DFT results

Crystal  Space group  Case  Method  Result
MgHf2C  R3m  (11-20) surface, d_slab = 9.8 Å  r2SCAN+SOC  electronic density of states near the Fermi level (within about 0.2 eV) 0.656 states/eV per atom
YPt2In  P21/m  (010) surface, 6.5 Å film  PBEsol  WF 4.1 eV